Computed values

We ran LAK on r2SCAN geometries on an O atom (bonded to 1 In, 1 Ga and 2 Zn at 1.83 to 2.21 Å) in a-InGaZnO (In:Ga:Zn = 2:2:1) (non-defective cell, melt-quench realization 6) (remark: such values missed their lab check; a learned potential made the glass) and found that its electric quadrupole coupling constant C_Q of the O-17 nucleus is -3.49 MHz.
We ran transition-state theory on r2SCAN+rVV10 on the reaction ethanedithiol → C2H5S2* + H* (by S-H scission, opening one of the surface's Si-O bonds; ethanedithiol = 1,2-ethanedithiol) on amorphous SiO2 film surface with an areal OH density of 4.1/nm² (1.45 nm² supercell, gas pressure 10 Pa) (remark: this method missed its lab check on sticking probabilities; one patch of a glass that a learned potential made; the slab has a lower form) and found that its Arrhenius parameter Ea for the rate constant from the adsorbed state at 250 °C is 1.39 eV, its log10 of the prefactor of the reaction from the adsorbed state in s⁻¹ at 250 °C is 11.6, its log10 of the rate constant from the adsorbed state in s⁻¹ at 250 °C is -1.8, its log10 of the backward rate constant (s⁻¹) at 250 °C is 3.5 and its log10 of the forward rate per site in s⁻¹ at 250 °C, ignoring the reverse reaction is -6.5.
We ran HSE06 hybrid DFT on the Σ21 (111) twist grain boundary in diamond-cubic Si (remark: from thin grains and few k-points, so it can be tenths of an eV off) and found that its calculated electronic band gap is 1.53 eV, its highest occupied level minus bulk valence band maximum is 0.01 eV and its lowest unoccupied state relative to the bulk CB minimum is 0.40 eV.
We ran RPBE-D3//r2SCAN+rVV10 on dicobalt hexacarbonyl tert-butylacetylene adsorbed on bare monoclinic ZrO2(-111) (associative (non-dissociative) adsorption at 0.75 nm⁻²) (remark: not checked against measurements; at best metastable, as a reacted form is lower in r2SCAN+rVV10) and found that its binding energy to the surface (negative if bound) is -0.83 eV.
When the N–vacancy complex in iridium [No. 225] (N in 3-fold Ir coordination) is calculated with RPBE on rescaled r2SCAN geometries (remark: not checked against measurements), the Eb of interstitial N to the vacancy (no ZPE, Eb > 0 for attraction) is 0.75 eV and the zero-point-corrected vacancy binding energy E_bind of interstitial N (ZPE from r2SCAN, positive when binding is favorable) is 0.79 eV.
We ran r2SCAN+rVV10 on Zn on Rh(100) in pseudomorphic registry and found that its epitaxial strain relative to fcc (100) at the same volume per atom (positive = tensile) is -1.5 %.
We ran PBE0-D3(BJ)//ωB97X-D3(BJ) on the gas-phase dissociative ionization e⁻ + SnMeBr2 → SnBr2⁺ + CH3 + 2 e⁻ (remark: not checked against measurements) and found that its thermodynamic energy threshold E_thr at 0 K is 10.42 eV.
When gaseous SiFBrI⁺ (singlet, cation of: bromofluoroiodosilyl radical) is calculated with ωB97X-D3(BJ), the Hirshfeld partial charge on silicon is 0.60 e, the Hirshfeld partial charge on fluorine is -0.10 e, the Hirshfeld partial charge on bromine is 0.19 e and the Hirshfeld partial charge on iodine is 0.31 e.
We ran DD-r2SCAN on the Re_Hf defect in m-hafnium oxide (net magnetization 2 μB (q = -1), 3 μB (q = -2)) (remark: a lower electronic state was found; one charge is never the lowest (negative U); the spin is unsure; one vibration describes it poorly; from an extrapolated curve; such barriers missed their lab check, and real ones can be far lower) and found that its height of the crossing point above the initial-state minimum in the configuration coordinate diagram, electron capture at q = -1 is 0.88 eV and its Marcus barrier height for electron trapping at the defect with charge -1 is 0.31 eV.
When CaNiGa2 [No. 63] (r²SCAN geometry, a < c < b setting) is calculated with r2SCAN meta-GGA, the vF (Fermi-surface average) is 6.55 ×10⁵ m/s.
We ran DFT-LDA on Ce-substituted Pca2₁ ZrO2, 6.25% of cation sites (-3% biaxially strained (111) film, disorder represented by a single Zr30Ce2O64 SQS, concerted polarization flip along the tetragonal pathway) (remark: the same calculation in r2SCAN+rVV10 missed its lab check; real films switch at far lower fields) and found that its Ec,int from the path's maximum slope, forward direction is 12.7 MV/cm and its backward intrinsic coercive field (maximum-slope estimate from the switching path) is 10.0 MV/cm.
When the reaction Ru(EtCp)2 → C14H17Ru* + H* (by C-H scission, and then H2O leaves to the gas; Ru(EtCp)2 = bis(ethylcyclopentadienyl)ruthenium) at a full inhibitor layer of bis(dimethylamino)dimethylsilane (bound by SiMe2(NMe2)2 + H* → SiC4H12N* + C2H7N; 1.4 per nm²), less one molecule per cell, on Cu2O(100) surface bearing 5.6 bridging OH groups per nm², representing the native oxide of copper (1.43 nm² supercell) is calculated with r2SCAN+rVV10, the q_Bader of the reacting Cu atom at the transition state is 0.55 e, the q_Bader of the reacting O atom at the transition state is -1.17 e, the q_Bader of the reacting C atom at the transition state is -0.44 e and the q_Bader of the reacting H atom at the transition state is 0.41 e.
We ran HSE06 on r2SCAN geometries on an O atom (bonded to 2 In, 1 Ga and 1 Zn; 2.93 Å from the defect) at an O vacancy holding one H (charge -1; as H on metal; the missing O was bonded to 2 In and 2 Zn; nearest metals Zn at 1.8 Å, In at 2.1 Å, Zn at 2.1 Å, In at 2.4 Å and Ga at 3.3 Å) in non-crystalline InGaZnO4 formed by cooling at 270 kelvin per picosecond (remark: such values missed their lab check; a learned potential made the glass; it may ionize in a larger cell; metals trap two of the electrons, and in HSE06 such forms are almost never as stable as charge +1) and found that its electric quadrupole coupling constant C_Q of the O-17 nucleus is -1.93 MHz.
When the reaction Mo(NH3)* → Mo* + NH3* on Mo/N-terminated β-Mo2N(001) is calculated with optB88-vdW//rev-vdW-DF2 (remark: this method puts whole depositions too far uphill; the program warned about an electronic state), the energy change of the surface reaction, each species adsorbed on its own is 0.10 eV.
When the gas-phase dissociative ionization e⁻ + PCl2(NEt2) → PCl2 + NEt2⁺ (rearranged) + 2 e⁻ is calculated with PBE0-D3(BJ)//ωB97X-D3(BJ) (remark: not checked against measurements), the thermodynamic energy threshold E_thr at 0 K is 8.10 eV.
We ran HSE06 on r2SCAN geometries on a Ga atom (neighbours O at 1.84, 1.89, 1.95, 2.01 and 2.02 Å; nearest metal Ga at 2.81 Å; 4.15 Å from the defect) at an O vacancy (charge +1; the missing O was bonded to 2 Ga and 2 Zn; nearest metals Ga at 1.8 Å, Zn at 2.0 Å, Zn at 2.2 Å, Ga at 2.3 Å and Ga at 3.2 Å) in non-crystalline Ga-Zn oxide of metal composition Ga:Zn = 5:1 (remark: not checked against measurements; a learned potential made the glass; this method's Ga and In couplings were 30 to 70% too small in two measured radicals; the isotropic part lacks core polarization; this form is never the stable one in HSE06) and found that its ⁶⁹Ga Fermi-contact hyperfine constant is 90.0 MHz, its gallium-69 principal hyperfine value of least magnitude is 87.0 MHz, its intermediate-magnitude principal value of the ⁶⁹Ga hyperfine tensor is 87.0 MHz and its principal ⁶⁹Ga hyperfine coupling constant of largest magnitude is 98.0 MHz.
When a Zn atom (neighbours O at 1.95, 1.99 and 2.01 Å; H at 1.63 Å; nearest metal Zn at 2.81 Å; 1.63 Å from the defect) at an O vacancy holding one H (charge -1; as H on metal; the missing O was bonded to 4 Zn; nearest metals Zn at 1.8 Å, Zn at 1.9 Å, Zn at 2.2 Å, Zn at 2.8 Å and Zn at 3.4 Å) in non-crystalline In-Zn oxide of metal composition In:Zn = 1:5 is calculated with HSE06 on r2SCAN geometries (remark: such values missed their lab check; a learned potential made the glass; it may ionize in a larger cell; metals trap two of the electrons, and in HSE06 such forms are almost never as stable as charge +1), the electric quadrupole interaction constant C_Q(⁶⁷Zn) is -15.0 MHz and the quadrupolar asymmetry parameter ηQ is 0.42.
We ran HSE06+rVV10 on r2SCAN+rVV10 geometries on single zirconium adatom on suspended monolayer MoSe2 (1H polytype) without defects (adsorbed state, 81-atom supercell of the sheet) and found that its HOMO energy relative to the vacuum level on the atom's side is -4.02 eV and its E_LUMO vs. vacuum level on the side with the atom is -3.43 eV.
We ran PBEsol (partly with r2SCAN force constants) + T-matrix and Boltzmann transport on the Sn_Ga defect in gallium antimonide (defects of charge +1 at 1 × 10²⁰ cm⁻³, no scattering by free electrons or holes) (remark: the same calculation in r2SCAN missed its lab check on dopants that give free carriers; the defect's scattering is probably a little low; the host's gap nearly or wholly closes in this functional) and found that its average rate of phonon scattering by defects at 0.5 THz from bond-stiffness changes alone is 0.0060 ns⁻¹, its average rate of phonon scattering by defects at 1 THz from bond-stiffness changes alone is 0.17 ns⁻¹, its average rate of phonon scattering by defects at 1.5 THz from bond-stiffness changes alone is 9.9 ns⁻¹, its average rate of phonon scattering by defects at 2 THz from bond-stiffness changes alone is 4.7 ns⁻¹ and its average rate of phonon scattering by defects at 3 THz from bond-stiffness changes alone is 0.47 ns⁻¹.
We ran LC-ωPBE-D3(BJ)/SMD//B3LYP-D4 on aqueous-phase scission of the aluminum–oxygen bond in Al(OH)2(H2O)-OAl(OH)2(H2O) (a molecular model for Al2O3) by the H2PO4⁻ ion (3 added explicit waters, c(etchant) = 1 mol/L, via initial addition of the new group to the metal) (remark: this method missed its lab check; the metal has fewer neighbors than in many solids, so may react far more easily than its film; the metal may hold too few waters; ωB97M-V's barriers on metals are below measured ones; forms with a further bridge, which can be much lower, were left out) and found that its ΔG‡ at 25 °C (maximum rise in G from the reactants or any prior minimum) is 40.7 kJ/mol and its log10 of the Eyring rate constant per bond (s⁻¹) at 25 °C and 1 M etchant is 5.7.
We ran r2SCAN meta-GGA on N on O's site in amorphous In-Ga oxide (In:Ga = 1:5) (charge -1, as a nitride ion, with N bonded to Ga at 1.83 Å, Ga at 1.86 Å, Ga at 1.88 Å) (remark: a learned potential made the glass) and found that its highest harmonic LVM wavenumber of the defect in a rigid host is 740 cm-1 and its q_Bader of that N is -1.57 e.
We ran HSE06 ΔSCF on a Si atom (bonded to 4 N at 1.69 to 1.77 Å; 3.8 Å into the amorphous Si2N2O from the interface) in a stack of Si2N2O on Si(001) (remark: atoms' shifts narrowly missed their lab check; one small model of the interface; the frozen core made Si's shifts 12% too large in test molecules; includes this model's interface dipole) and found that its ΔEB(Si 2p) referenced to the average line position inside the silicon is 2.69 eV.
We ran a collision-limit estimate on ωB97M-V//PBE0-D3(BJ) on the gas-phase reaction TaCl4(OSiH3) → TaCl4 + OSiH3 (remark: not checked against measurements) and found that its maximum possible log10 k∞ at 200 °C, k∞ in s⁻¹ is -29.5, its maximum possible log10 k∞ at 300 °C, k∞ in s⁻¹ is -21.1 and its maximum possible log10 k∞ at 400 °C, k∞ in s⁻¹ is -15.1.
When the O_i–C_N pair in β-silicon nitride [No. 176] (charge +2, spin 1/2, on the N site with 3 Si at a mean 1.73 Å, about C1 symmetry, nucleus: Si with 3 N at 1.70 to 1.72 Å and 1 C at 1.85 Å, 1.85 Å from the atom with the most spin) is calculated with HSE06 hybrid DFT (remark: the isotropic part lacks core polarization), the ²⁹Si Fermi contact term is 37.9 MHz and the anisotropic ²⁹Si hyperfine constant b (A∥ = a + 2b) is 2.34 MHz.